Simulation summary

At the RPBE level, Ru_Si-V_Si pair in orthorhombic Ru2Si (space group #62) (remark: the same calculation in r2SCAN missed its lab check on diffusion in compounds; its lowest form is Ru vacancy plus 2 × Ru on Si's site) shows an effective defect formation energy in the stoichiometric compound at 300 °C of 2.97 eV.